First-principles data

tetragonal intermetallic Sr2Rh3CuGa4 (P-4m2, tetragonal) by DFT-r2SCAN → nearest-neighbour Cu–Ga distance 2.50 Å, nearest-neighbour Rh–Ga distance 2.50 Å, nearest-neighbour Sr–Ga distance 3.30 Å